1. Au1 Cu1 Mg6 Zn4 (Imm2): optB86b-vdW (remark: doubtful: it includes the strain energy of another functional's geometry) energy of mixing from AuMg3Zn2 and CuMg3Zn2 in the Amm2 structure 6.088 meV/atom